[the study of adsorption in BEEF-vdW (on RPBE's structures)] hexagonal W2Pt2C(0001) surface (space group #194), slab: large: spread of the adsorption energy of F over BEEF-vdW's ensemble = 0.12 eV